DFT-r2SCAN predicts that molybdenum at the zirconium position (MoZr) in Sc$_2$ZrN$_3$ (space group P$\bar{3}$m1, no. 164) (1 out of 4) has a substitution energy of 3.23 eV.
r2SCAN+SOC predicts that Ga substituting for Si (9-fold site) in NbMoSi (space group P31m) (1 in 9) has a density of states within about 0.4 eV of the Fermi level of 0.449 states/eV per atom.
PET-OMat-S (machine-learned potential) predicts that bismuth at the palladium position (BiPd) in Pd$_2$B (space group Pnnm, no. 58) (1 out of 16) has a substitution energy of 2.73 eV.
DFT-r2SCAN predicts that V2AlFe5 (space group C222) (remark: doubtful) has a density of states within about 0.4 eV of the Fermi level of 0.654 states/eV per atom, a spin polarisation near the Fermi level of -47.99 % and a largest spin moment on one atom of 2.551 μB.
DFT-PBEsol gives Hg4Mg6S2TeSe7 (space group Pm) an energy of mixing from Hg2Mg3SSe4 and Hg2Mg3STe4 in the R3m structure of -16.66 meV/atom.
WC predicts that Nb substituting for Mo (next to 4 Mo, 2 Ta and 2 W) in Ta2W3Mo3 (space group Pmm2) (1 in 12) has a density of states within about 0.4 eV of the Fermi level of 0.485 states/eV per atom.
vdW-DF predicts that a neutral Ge-on-Ni antisite (12-fold site) in BaNi3Ge2 (space group P63/mmc) (36-atom cell) has a density of states within about 0.4 eV of the Fermi level of 0.617 states/eV per atom.
DFT-r2SCAN gives a (101)-oriented surface of Ba$_4$SnP (space group P4/mmm, no. 123) (slab thickness = 18.2 Å) a work function of 1.69 eV.
GW (G0W0 from r2SCAN) gives silver at the calcium position (AgCa) in CaAl$_2$O$_4$ (space group P2$_1$/m, no. 11) (1 out of 4) a calculated widest gap near the Fermi level of 3.052 eV and a calculated gap between filled and empty levels of 2.771 eV.
r2SCAN+rVV10 predicts that lanthanum at the barium position (LaBa) in Ba$_2$TiRuO$_6$ (space group I4/mmm, no. 139) (1 out of 6) (remark: doubtful: it includes the strain energy of another functional's geometry) has a substitution energy of -1.80 eV.
DFT-r2SCAN predicts that a (100) film of Fe$_7$Ni$_3$ (thickness ≈ 13 Å, indexed as {110} in the underlying cubic cell) has a net moment of 2.24 μB per atom.
DFT-HSE06 predicts that a neutral silver vacancy defect (VAg) (6-fold site) in LaAg$_5$ (space group F$\bar{4}$3m, no. 216) (periodic cell with 24 atoms) has a density of states within about 0.4 eV of the Fermi level of 0.424 states/eV per atom.
r2SCAN+rVV10 gives FeCo$_4$ (space group I4/m, no. 87) a density of states within about 0.2 eV of the Fermi level of 0.737 states/eV per atom, a spin polarisation near the Fermi level of -63.60 % and a largest spin moment on one atom of 3.002 μB.
DFT (LDA) gives a (100)-oriented surface of Fe$_3$Ir (space group Pmmn, no. 59) (slab thickness = 8.0 Å) (remark: doubtful) a density of states within about 0.2 eV of the Fermi level of 1.312 states/eV per atom, a spin polarisation near the Fermi level of -15.64 % and a largest spin moment on one atom of 1.993 μB.
DFT-HSE06 gives a (11$\bar{2}$0)-oriented surface of CrTi$_2$ZrN$_4$ (space group R3m, no. 160) (slab thickness = 7.6 Å) (remark: doubtful: the result may have an error that comes from the set-up or the analysis) a largest spin moment on one atom of 2.666 μB.
DFT (LDA) predicts that a (11$\bar{2}$0)-oriented surface of NbV$_2$C$_2$ (space group R$\bar{3}$m, no. 166) (slab thickness = 6.0 Å) has a density of states within about 0.2 eV of the Fermi level of 0.822 states/eV per atom.
DFT-PBEsol gives a (100)-oriented surface of BaCaCdSb$_2$ (space group Cmc2$_1$, no. 36) (slab thickness = 4.7 Å) an electron affinity of 3.13 eV.
DFT (LDA) gives CoNi4Ag3 (space group Cmmm) a density of states within about 0.4 eV of the Fermi level of 1.206 states/eV per atom, a spin polarisation near the Fermi level of -61.27 %, a largest spin moment on one atom of 1.782 μB, a magnetocrystalline anisotropy (positive for an easy axis) of 0.012 meV/atom, a magnetocrystalline anisotropy per volume (positive for an easy axis) of 0.157 MJ/m³ and an orbital moment of the most magnetic element of 0.108 μB.
DFT-PBEsol predicts that a (100)-oriented surface of Mn$_5$Al (space group Cmmm, no. 65) (slab thickness = 5.8 Å) (remark: doubtful) has a net moment of 0.41 μB per atom.
DFT (LDA) gives barium at the yttrium position (BaY) in KYSiS$_4$ (space group P2$_1$, no. 4) (1 out of 4) (remark: doubtful: it includes the strain energy of another functional's geometry) a substitution energy of 2.09 eV.
MACE-MPA-0 (machine-learned potential) gives neutral helium in an interstitial position (He$_\text{i}$) in RbCO$_2$ (space group Pbam, no. 55) (supercell size: 32 atoms, reference: pure elements) a defect formation energy of 0.11 eV.
LAK gives a (100)-oriented surface of CaPb$_4$S$_5$ (space group Immm, no. 71) (slab thickness = 8.3 Å) a calculated smallest direct gap of 2.074 eV.
DFT-r2SCAN predicts that In substituting for Cd (site 4 of 4) in CdZnO2 (space group Cm) (1 in 8) has a substitution energy of -0.83 eV.
HSE12+SOC gives a (101) film of Lu$_2$BiO$_2$ (≈7-Å-thick layer with the outermost Lu substituted by Y, indices in the ordered crystal's lattice basis) a density of states within about 0.2 eV of the Fermi level of 0.189 states/eV per atom.